According to r²SCAN, a (011̄2) slab of BiScO₃ (space group R3c) has a surface energy of 0.75 J/m2.
According to r²SCAN, a (101̄2) slab of HfTi₂SbN₂ (space group P6₃/mmc) has a surface energy of 1.19 J/m2.
At the r²SCAN level, a (110) slab of Ga₁₀Si₂O₁₉ (space group Cmc2₁) shows a surface energy of 1.14 J/m2.
According to r2SCAN+rVV10, a (311̄) slab of Tl₂CS₃ (space group C2/c) has a surface energy of 0.27 J/m2.
According to r²SCAN, a (0001) slab of Nb₁₄Pd₇Mo₈Se₈S₃₂ (space group R3m) has a surface energy of 0.21 J/m2.
At the r²SCAN level, a (011̄8) slab of HfTi₂C₂ (space group R3̄m) shows a surface energy of 1.95 J/m2.
At the r²SCAN level, a (101̄1) slab of Ra₃GaN₃ (space group P6₃/m) shows a surface energy of 0.40 J/m2.
According to r²SCAN, a (202̄1) slab of C14 ZrOs₂ has a surface energy of 2.92 J/m2.